- rock-salt magnesium oxide, S at the O position, charge +1, spin 1/2, about D2h symmetry, nucleus: Mg with 6 O at 2.07 to 2.18 Å, 4.73 Å from the atom with the most spin, mean of 4 alike: DD-PBE0 on HSE06 geometries ²⁵Mg nuclear quadrupole coupling constant 2.22 MHz, integrated spin magnetization in the atom's Voronoi volume 0.001 electrons